Calculated properties

orthorhombic CoPtSi2 (Pmc21, no. 26)
functional: PET-OMat-S (machine-learned potential)
V/N: 13.5 A^3/atom